A Ni_Mg center in rocksalt MgO (charge 0, spin 1, about Oh symmetry) was studied in PBEsol on HSE06 geometries, where its N↑ − N↓ summed over all Mg atoms equals 0.02 electrons, its N↑ − N↓ summed over all Ni atoms equals 1.54 electrons and its N↑ − N↓ summed over all O atoms equals 0.44 electrons.